When PbCd4Se5 (lead cadmium selenide) (R3m) is calculated with TPSS, the electron effective mass is 0.19 electron masses.